First-principles data

DFT-PBEsol gives caesium magnesium bromide in P6$_{3}$/mmc an effective mass of electrons of 0.29 m_e.
rev-vdW-DF2 predicts that PdBrCl in Cc (1 + 1 superlattice) has an effective mass of electrons of 0.65 m_e.
DFT-PBEsol predicts that Mg2ZnCdTe4 in P-4m2 (3 + 3 superlattice) has an effective mass of electrons of 0.12 m_e.
BLYP predicts that CsLuSeS in P2/m (1/1 superlattice) (remark: doubtful) has an effective mass of electrons of 0.49 m_e.
LDA (VWN) gives plumbous bromide in P4$_{2}$/mnm (remark: doubtful) an effective mass of electrons of 0.48 m_e.
DFT-PBEsol gives ordered CdS$_{0.5}$Te$_{0.25}$Se$_{0.25}$ in Pm (1/1 superlattice) (remark: doubtful: the gap is so narrow that the bands may be inverted) an effective mass of electrons of 0.06 m_e.
DFT-PBEsol predicts that tetragonal potassium metaniobate (remark: doubtful) has an effective mass of electrons of 0.39 m_e.
AM05 gives titanium orthosilicate in Cmmm an effective mass of electrons of 0.83 m_e.